DFT results

Within r2SCAN on HSE06 geometries, a hydrogen–hydrogen defect pair (H_i–H_i) in monoclinic HfO2 (charge +1, spin 1/2, about C1 symmetry, nucleus: Hf with 7 O at 2.10 to 2.23 Å and 1 H at 2.37 Å, with the most spin) (remark: hardly checked against measurements for such a metal; this charge is never the stable one; the orbital term is left out, and may be large; the isotropic part lacks core polarization) is found to have a Hf-177 isotropic HFCC of -19.4 MHz and a ¹⁷⁷Hf anisotropic hyperfine parameter b (A∥ = a + 2b) of 5.37 MHz.